A Ga atom (bonded to 5 O; 3.60 Å from the defect) at interstitial H (charge -1; as H on metal; nearest metals Zn at 1.7 Å, In at 1.9 Å, Ga at 3.1 Å, Ga at 3.4 Å and Zn at 3.4 Å) in amorphous InGaZnO4 of low density (5.53 g/cm³) was studied in r2SCAN meta-GGA (remark: not checked against measurements; a learned potential made the glass; usually not the lowest form at this charge; without the cell's charged background, about 0.2 eV higher per unit of positive charge; with the core hole its sign may differ), where its initial-state contribution to the Ga 1s binding energy shift from the average over Ga atoms in the defect-free film equals -0.52 eV and its initial-state ΔBE(Ga 1s) vs. the same atom without the defect equals -0.36 eV. Within r2SCAN meta-GGA, a Ga atom (bonded to 6 O; 2.65 Å from the defect) at interstitial H (charge +1; as a hydroxyl; nearest metals Ga at 2.3 Å, Ga at 2.6 Å, Ga at 2.7 Å, Ga at 2.8 Å and Ga at 2.9 Å) in Ga₂O₃ in the amorphous phase (remark: not checked against measurements; a learned potential made the glass; includes a lasting rearrangement of the glass; without the cell's charged background, about 0.2 eV higher per unit of positive charge; with the core hole its sign may differ) is found to have an initial-state contribution to the Ga 1s binding energy shift from the average over Ga atoms in the defect-free film of -0.23 eV and an initial-state ΔBE(Ga 1s) vs. the same atom without the defect of 0.28 eV.